Computed values

Formula  Case  Theory  Remark  Result
CHCCCHCHC adsorbed on the Ni/Si termination of NiSi(111)  -  RPBE//rev-vdW-DF2  the same calculation in rev-vdW-DF2 missed its lab check  energy of formation from CH4(g) and H2(g) 9.73 eV
SiCl2I on tetragonal MoSi2(112) with Si termination  -  r2SCAN+rVV10//rev-vdW-DF2  the same calculation in rev-vdW-DF2 missed its lab check; some starts fell apart, so it may be short-lived  formation energy relative to HCl(g), SiH4(g), HI(g) and H2(g) -3.68 eV
Rh(CO) adsorbed on the Al/Rh termination of RhAl(110)  -  rev-vdW-DF2  this method missed its lab check  formation energy (reference phases: Rh(s), CH4(g), H2O(g), H2(g)) 1.74 eV
V_Si near the interface of 4H-SiC with SiO2 on both polar c-plane faces  5.8 Å into the 4H-SiC from interface 1, the Si face, (0001), of 4H-SiC against SiO2, at a site bonded to 4 C, Fermi level at the VBM of 4H-SiC, against Si  HISS  one site in one model; not checked against measurements  ΔE_f, charge state -1 9.81 eV; ΔE_f, charge state -2 12.54 eV; ΔE_f, charge state -3 15.98 eV
Cl_O in amorphous In-Ga-Zn-O (In:Ga:Zn = 1:1:2)  O site originally coordinated by two Zn (1.97, 2.07 Å) and two In (2.13, 2.29 Å), Fermi level at the CBM, relative to ½Cl2 and ½O2  HISS  a learned potential made the glass; not checked against measurements; one site in one model; includes a lasting rearrangement of the glass  ΔE_f (charge -1) 4.05 eV
a-Al2O3/a-SiO2 interface with a nearby oxygen vacancy  at a depth of 5.9 Å in amorphous SiO2 from interface 2, 2-fold coordinated by Si, E_F = E_VBM of a-Al2O3, relative to molecular O2  HISS  one site in one model; not checked against measurements  ΔE_f, charge state 0 5.63 eV
surface-bound SiICH3 on silicon-terminated NbSi2(10-12)  -  optB88-vdW//rev-vdW-DF2  the same calculation in rev-vdW-DF2 missed its lab check; some starts fell apart, so it may be short-lived  formation energy relative to CH4(g), SiH4(g), HI(g) and H2(g) -1.25 eV
CHC on the (111) surface of rhodium precovered with 6.0 CH3C species per nm²  surface cell area 1.01 nm²  optB88-vdW//rev-vdW-DF2  the same calculation in rev-vdW-DF2 missed its lab check on clean surfaces  energy of formation from CH4(g) and H2(g) 2.97 eV; change in adsorption energy relative to the clean surface (positive = weaker binding) 0.40 eV
adsorbed Al(CH3CH(CH2)CH3)Cl on Al3Sc(111) with mixed Al/Sc termination  -  optB88-vdW//rev-vdW-DF2  the same calculation in rev-vdW-DF2 missed its lab check  formation energy (reference phases: Al(s), CH4(g), HCl(g), H2(g)) -0.21 eV
interstitial O near the interface of SiO2 on Si3N4  5.5 Å into the amorphous SiO2 from interface 1, bonded to 2 Si at charge 0, bonded to 2 Si at charge -2, Fermi level at the VBM of amorphous Si3N4, against O2 molecules  r2SCAN meta-GGA  one site in one model; the defect moves or rebonds away from this site; not checked against measurements  ΔE_f, charge state 0 1.05 eV
CH3CHC adsorbed at the Ru/Si-terminated (110) face of CsCl-type RuSi  -  rev-vdW-DF2  this method missed its lab check  energy of formation from CH4(g) and H2(g) 2.66 eV
Al(Me-amd) adsorbed on Al-terminated θ-CuAl2(001)  Me-amd: N,N'-dimethylacetamidinate  rev-vdW-DF2  this method missed its lab check  formation energy (reference phases: Al(s), CH4(g), NH3(g), H2(g)) 2.73 eV
Si on Ga's site near the interface of Si3N4 on the polar faces of GaN  5.9 Å into the GaN from interface 1, the Ga face, (0001), of GaN against Si3N4, at a site bonded to 4 N, Fermi level at the VBM of GaN, against Si and α-Ga  r2SCAN meta-GGA  one site in one model; not checked against measurements  ΔE_f, charge state +1 -2.75 eV
interstitial O in amorphous InGaZnO4  at a site where it rests at charge 0 as a peroxide ion, with O bonded to Ga at 1.94 Å, In at 2.21 Å, and O bonded to In at 2.10 Å, Zn at 2.17 Å, Fermi level at the conduction band minimum, against ½O2  HSE06 hybrid DFT  a learned potential made the glass; not checked against measurements, and a related check on crystals missed; one site in one model  ΔE_f (charge 0) 0.98 eV; ΔE_f (charge -2) -1.51 eV
F on O's site in amorphous In-Ga-Zn oxide (In:Ga:Zn = 3:1:2)  at an O site originally bonded to Zn at 1.93 Å, Zn at 1.94 Å, In at 2.05 Å, Fermi level at the conduction band minimum, against ½F2 and ½O2  r2SCAN meta-GGA  a learned potential made the glass; not checked against measurements; one site in one model; in a larger cell the conduction band may take its electrons  ΔE_f (charge -1) 0.87 eV
Cl_O in amorphous In-Ga-Zn-O (In:Ga:Zn = 4:2:3)  site mean, E_F set to the CBM, μ values = ½E(Cl2) and ½E(O2)  HISS  a learned potential made the glass; not checked against measurements; some of its traps are shallow in r2SCAN, and may ionise in a larger cell  ΔE_f (charge -1) 3.47 eV